Computed values

## amorphous Ga-Zn oxide (Ga:Zn = 1:5), O atom (of a hydroxyl; neighbours Zn at 1.98 Å (which has 4 O), Zn at 2.02 Å (4 O), Zn at 2.03 Å (4 O); H at 1.008 Å; 1.01 Å from the defect) at interstitial H (charge +1; as a hydroxyl; nearest metals Zn at 2.4 Å, Zn at 2.5 Å, Zn at 2.5 Å, Zn at 2.6 Å and Zn at 2.6 Å)
LAK ΔSCF on r2SCAN geometries results
remark: a learned potential made the glass; without the cell's charged background, about 0.2 eV higher per unit of positive charge
core-level O 1s binding-energy shift (relative to its element's mean in the defect-free film): 1.20 eV